Calculated properties

[MACE-MPA-0 (machine-learned potential)] Ca₂ScAg₄Ge₃ [P4̄m2]: elastic tensor component C44 = 22.40 GPa, VRH Poisson's ratio = 0.332, polycrystalline P-wave velocity = 3.806 km s⁻¹, polycrystalline shear wave velocity = 1.909 km s⁻¹, Debye temperature (elastic) = 228.2 K
[PET-OMAD-S (machine-learned potential)] GaAlPSb [P4̄m2]: elastic tensor component C44 = 43.02 GPa, VRH Poisson's ratio = 0.273, Vickers hardness (empirical model) = 5.098 GPa, polycrystalline P-wave velocity = 5.031 km s⁻¹, polycrystalline shear wave velocity = 2.810 km s⁻¹, Debye temperature (elastic) = 321.9 K
[Stillinger-Weber (force field)] HgZnS2 [P63mc]: elastic tensor component C44 = 23.27 GPa, VRH Poisson's ratio = 0.353, polycrystalline P-wave velocity = 4.502 km s⁻¹, polycrystalline shear wave velocity = 2.145 km s⁻¹, Debye temperature (elastic) = 255.1 K
[EAM (force field)] Pt₃PdNi₄ [P4mm]: elastic tensor component C44 = 87.91 GPa, VRH Poisson's ratio = 0.370, polycrystalline P-wave velocity = 4.275 km s⁻¹, polycrystalline shear wave velocity = 1.939 km s⁻¹, Debye temperature (elastic) = 279.0 K
[MACE-MPA-0 (machine-learned potential)] Fe₂Ni₉Sn [P4/mmm]: elastic tensor component C44 = 114.5 GPa, VRH Poisson's ratio = 0.298, polycrystalline P-wave velocity = 5.921 km s⁻¹, polycrystalline shear wave velocity = 3.175 km s⁻¹, Debye temperature (elastic) = 464.7 K
[PET-OMAD-S (machine-learned potential)] NbSiC₂ [P6₃mc]: elastic tensor component C44 = 49.54 GPa, VRH Poisson's ratio = 0.322, polycrystalline P-wave velocity = 7.747 km s⁻¹, polycrystalline shear wave velocity = 3.969 km s⁻¹, Debye temperature (elastic) = 575.0 K
[PET-MAD-S 1.6 (machine-learned potential)] Ba₂Ga₃Al₄Ge [P4̄m2]: elastic tensor component C44 = 45.95 GPa, VRH Poisson's ratio = 0.239, polycrystalline P-wave velocity = 4.451 km s⁻¹, polycrystalline shear wave velocity = 2.606 km s⁻¹, Debye temperature (elastic) = 303.6 K
[PET-MAD-S 1.6 (machine-learned potential)] RbIBr₆ [R3̄m]: elastic tensor component C44 = 10.70 GPa, VRH Poisson's ratio = 0.296, polycrystalline P-wave velocity = 2.139 km s⁻¹, polycrystalline shear wave velocity = 1.152 km s⁻¹, Debye temperature (elastic) = 112.7 K
[EAM (force field)] TiPt₇ [I4/mmm]: elastic tensor component C44 = 69.56 GPa, VRH Poisson's ratio = 0.398, polycrystalline P-wave velocity = 4.091 km s⁻¹, polycrystalline shear wave velocity = 1.684 km s⁻¹, Debye temperature (elastic) = 228.7 K
[GGA-PBEsol] Cu3Au-type ZrIr₃: elastic tensor component C44 = 220.5 GPa, VRH Poisson's ratio = 0.266, polycrystalline P-wave velocity = 5.358 km s⁻¹, polycrystalline shear wave velocity = 3.026 km s⁻¹, Debye temperature (elastic) = 404.3 K
[PET-OMat-S (machine-learned potential)] ScCuAl₄Ge₂ [R3̄m]: elastic tensor component C44 = 45.42 GPa, VRH Poisson's ratio = 0.264, polycrystalline P-wave velocity = 5.883 km s⁻¹, polycrystalline shear wave velocity = 3.331 km s⁻¹, Debye temperature (elastic) = 419.3 K
[HSEsol] Sc₃Al [Pm3̄m]: elastic tensor component C44 = 58.39 GPa, VRH Poisson's ratio = 0.218, polycrystalline P-wave velocity = 6.466 km s⁻¹, polycrystalline shear wave velocity = 3.882 km s⁻¹, Debye temperature (elastic) = 460.5 K